Simulation summary

GLLB-SC run on BeZn2Se2Te (P3m1) finished: computed electronic band gap = 1.30 eV
GW (G0W0@PBEsol) run on cubic K2SnCl6 (Fm-3m, cubic), +2% (001) biaxial strain finished: computed electronic band gap = 4.93 eV